Computed values

r²SCAN run on ScMnCoC2 in I-4m2, No. 119 finished: absorptive part of the interband relative permittivity at 3 eV = 10, absorptive part of the interband relative permittivity at 5 eV = 13
r²SCAN run on Ti3CuO in Cmcm, No. 63 finished: absorptive part of the interband relative permittivity at 0.5 eV = 46, absorptive part of the interband relative permittivity at 0.75 eV = 30, absorptive part of the interband relative permittivity at 1 eV = 31, absorptive part of the interband relative permittivity at 1.25 eV = 35, absorptive part of the interband relative permittivity at 1.5 eV = 32, absorptive part of the interband relative permittivity at 2 eV = 21